1. MgScPtCu (F-43m), neutral Cu vacancy, 32-atom cell, from the pure elements: PET-MAD-S 1.6 (machine-learned potential) E<sub>form</sub> 0.21 eV
2. Zr6GeBi2 (P-62m), (10-10) surface, 19.8 Å film: r2SCAN surface energy 1.32 J/m^2
3. MnFe<sub>7</sub> (#65): r2SCAN magnetic moment per atom 2.80 μ_B/atom
4. MgCdZn<sub>2</sub>O<sub>4</sub> (#82), As<sub>O</sub> center, on 1 of 16 sublattice sites: HSE06 (remark: doubtful) calculated widest gap in the density of states around E<sub>F</sub> 0.452 eV, net magnetic moment of the simulation cell (spin only) 1 Bohr magnetons, max. atomic spin moment m<sub>s</sub> 0.353 Bohr magnetons
5. PuRu (Pm-3m), (110) surface, 14.1 Å film: r2SCAN (remark: doubtful: it includes the strain energy of another functional's geometry) surface energy 1.23 J/m^2
6. Pd<sub>3</sub>Bi<sub>2</sub>S<sub>2</sub> (#199), neutral Pd<sub>Bi</sub> center, 28-atom cell, μ<sub>i</sub> = μ<sub>i</sub>(pure element): HSE06 (remark: doubtful: it includes the strain energy of another functional's geometry) E<sub>form</sub> 1.03 eV
7. calcium thiosilicate (#70), (0 0 1) slab, 11.2 Å thin film: GW (G0W0 from PBEsol) calculated E<sub>gap</sub> 4.82 eV
8. CuGa<sub>2</sub>AsTe<sub>2</sub>, film, in (100) orientation,, slab thickness of about 10 Å, indexed in the ordered cell, As atoms nearest the surface replaced with P: HSE06 calculated E<sub>gap</sub> 0.41 eV
9. InAl<sub>3</sub>AsSb<sub>3</sub> (#38), Ga<sub>Al</sub> center (next to 1 As and 3 Sb), on 1 of 12 sublattice sites: PET-OMAD-S+D3(BJ) (machine-learned potential) substitution energy E<sub>sub</sub> 0.02 eV
10. Hf<sub>2</sub>Zr<sub>2</sub>NbS<sub>10</sub> (#164), neutral Va<sub>Hf</sub> center, 45 atoms per supercell: r2SCAN+D3(BJ) mean radial displacement of the defect's first coordination shell (positive outward) -0.252 Å, displacement d<sub>max</sub> of the most displaced host atom 0.927 Å
11. Ba3V2O8 (R-3m), Zr substituting for Ba (6-fold site), 16.7% Zr: PBEsol (remark: doubtful: the cells may differ in a second way, such as a distortion that only some of them made, so their differences needn't come from the stated change) calculated widest gap in the density of states around E<sub>F</sub> 3.017 eV, calculated energy gap between occupied and unoccupied states 0.145 eV [experiment: undoped Ba3V2O8 (rhombohedral, R-3m): optical gap 4.0 eV (fundamental absorption boundary, optical absorption)]
12. Ta2W2MoN5 (P-6m2), neutral Mo vacancy, 40-atom cell: r2SCAN mean radial displacement of the defect's first coordination shell (positive outward) 0.003 Å, displacement d<sub>max</sub> of the most displaced host atom 0.128 Å
13. AuAgIn (#107): OFR2 (remark: doubtful) ⟨v<sub>F</sub>⟩ 11.42 10⁵ m/s
14. MnFe<sub>2</sub>Co, film, in (11-20) orientation,, t ≈ 7 Å, outermost Mn atoms replaced with Re: MS-B86bl (remark: doubtful) work function 4.09 eV
15. orthorhombic dicobalt silicide, Sn<sub>Co</sub> center (site 1 of 2), on 1 of 16 sublattice sites: HISS density of states within about 0.4 eV of the Fermi energy 0.200 states/eV per atom, spin polarization near the Fermi level 8.55 %, net magnetic moment of the simulation cell (spin only) 15.34 Bohr magnetons, max. atomic spin moment m<sub>s</sub> 1.568 Bohr magnetons
16. LaInZnTeSe<sub>2</sub> (#6): AM05 hole effective mass m<sub>h</sub>* harmonically averaged over directions 0.646 m₀
17. Ag<sub>3</sub>AsSe<sub>4</sub> (#31), (1 0 0) slab, 4.0 Å thin film: PET-OMat-S (machine-learned potential) surface energy 0.26 J/m^2
18. Mg<sub>3</sub>Zn<sub>4</sub>CdS<sub>2</sub>Se<sub>2</sub>Te<sub>4</sub> (#1): HSE06 mean atomic volume 27.0 Å^3/atom
19. Ta<sub>2</sub>Re<sub>2</sub>W<sub>3</sub> (#8): r2SCAN+SOC (remark: doubtful: it includes the strain energy of another functional's geometry) mixing energy relative to Ta<sub>2</sub>W<sub>5</sub> and Ta<sub>2</sub>Re<sub>5</sub> in the C2/m structure -63.11 meV/atom
20. Ca<sub>8</sub>PtIn<sub>2</sub> (#12), (0 0 1) slab, 6.7 Å thin film: r2SCAN+SOC density of states within about 0.2 eV of the Fermi energy 1.010 states/eV per atom
21. Mn<sub>2</sub>Co<sub>2</sub>SiGe (#187), (11-20) slab, 6.0 Å thin film: PBEsol mean nearest-neighbour distance 2.372 Å, film thickness (nucleus to nucleus) 4.462 Å, minimum interatomic distance 2.288 Å
22. CaGa<sub>2</sub>SiN<sub>4</sub> (#121), (1 0 0) slab, 4.9 Å thin film: HSE06 ionisation energy 5.46 eV
23. Y2RuIr3Ga4 (P-4m2): r2SCAN lattice parameter along the a axis 4.294 Å, c-axis lattice parameter 9.777 Å
24. V<sub>3</sub>Sn (#123), In<sub>Sn</sub> center, on 1 of 8 sublattice sites: HSE06 density of states within about 0.4 eV of the Fermi energy 0.647 states/eV per atom